{"compound": "orthorhombic zinc beryllium selenide ZnBeSe2", "space_group": "Pmn2_1", "system": "(130) surface plane", "method": "r²SCAN", "γ_surf [J m-2]": 0.4}
{"compound": "orthorhombic BNb12Si11", "space_group": "Amm2", "system": "(001) surface plane", "method": "r²SCAN", "γ_surf [J m-2]": 1.8}
{"compound": "TaPtAl", "space_group": "F-43m", "system": "(110) surface", "method": "r²SCAN", "γ_surf [J m-2]": 2.6}
{"compound": "rhombohedral CaInSe8Y3Zn", "space_group": "R3m", "system": "(0001) surface plane", "method": "r2SCAN+rVV10", "remark": "may be polar", "γ_surf [J m-2]": 0.6}
{"compound": "NbGe2", "space_group": "P6222", "system": "(11-20) surface", "method": "r2SCAN+rVV10", "γ_surf [J m-2]": 1.9}
{"compound": "Cd21PtSe22", "space_group": "P-1", "system": "(210) surface", "method": "r²SCAN", "γ_surf [J m-2]": 0.4}
{"compound": "Rh2Si3Te3", "space_group": "R-3", "system": "(10-11) surface", "method": "r2SCAN+rVV10", "remark": "may be polar", "γ_surf [J m-2]": 1.0}
{"compound": "D019 Co3Pt", "space_group": "P6_3/mmc", "system": "(10-10) surface plane", "method": "r²SCAN", "γ_surf [J m-2]": 2.1}
{"compound": "LaIrO3", "space_group": "Pnma", "system": "(101) surface", "method": "r²SCAN", "remark": "may be polar", "γ_surf [J m-2]": 1.6}
{"compound": "monoclinic As2Co2Ge4Pt", "space_group": "P2_1/c", "system": "(20-1) surface plane", "method": "r²SCAN", "γ_surf [J m-2]": 1.2}
{"compound": "orthorhombic RhSbTe", "space_group": "Pnma", "system": "(101) surface plane", "method": "r²SCAN", "γ_surf [J m-2]": 0.7}
{"compound": "triclinic H3Mo16Ta2Te24", "space_group": "P-1", "system": "(110) surface plane", "method": "r²SCAN", "γ_surf [J m-2]": 0.4}
{"compound": "trigonal Zr-Ni-Sn compound Zr6Ni7Sn6", "space_group": "P3m1", "system": "(0001) surface plane, spin-restricted", "method": "r²SCAN", "γ_surf [J m-2]": 1.7}
{"compound": "cubic perovskite NbO3Sr", "space_group": "Pm-3m", "system": "(100) surface plane", "method": "r²SCAN", "γ_surf [J m-2]": 1.3}
{"compound": "cubic nickel zinc germanide Ni2ZnGe3", "space_group": "Pn-3m", "system": "(110) surface plane, spin-restricted", "method": "r²SCAN", "γ_surf [J m-2]": 1.2}
{"compound": "monoclinic AsIn3Se3", "space_group": "Pm", "system": "(010) surface plane", "method": "r2SCAN+rVV10", "γ_surf [J m-2]": 0.6}